PtAl$_{4}$Si (R-3m), (10-10)-oriented surface, 3.7 Å thin film / MACE-MPA-0 (machine-learned potential) / surface energy σ 1.24 J/m2
Ta$_{4}$VCrC$_{4}$ (R-3m), neutral interstitial H, calculated in a cell of 40 atoms / r²SCAN / mean density of states in a window of roughly ±0.4 eV centred on E$_{F}$ 0.383 states/eV per atom / spin polarization near the Fermi level 16.01 % / total spin moment m$_{s}$ of the cell 8.498 μ_B / highest spin moment of any atom 2.157 μ_B
Ta5Mo4Pt (P4/mmm), (101) surface, 6.3 Å film / GGA-PBEsol (remark: doubtful) / mean density of states in a window of roughly ±0.2 eV centred on E$_{F}$ 0.913 states/eV per atom
uranium dialuminide (UAl$_{2}$) (Fd-3m), Sr substituting for U, substitution level 1/8 / GGA-PBEsol / substitution energy 0.27 eV
HfZr$_{2}$NbN$_{4}$ (R-3m), (11-20)-oriented surface, 6.4 Å thin film / r2SCAN+SOC (remark: doubtful: it includes the strain energy of another functional's geometry) / surface energy σ 2.70 J/m2
AlB2-type titanium diboride (P6/mmm), Sn substituting for Ti, substitution level 1/8 / BLYP (remark: doubtful: it includes the strain energy of another functional's geometry) / substitution energy 8.12 eV
Au9Ag2Sn (P4/mmm) / r²SCAN / mean density of states in a window of roughly ±0.4 eV centred on E$_{F}$ 0.322 states/eV per atom
Sr$_{2}$OsH$_{6}$ (Fm-3m), (110)-oriented surface, 8.0 Å thin film / GGA-PBEsol / E$_{vac}$ − E$_{VBM}$ 3.81 eV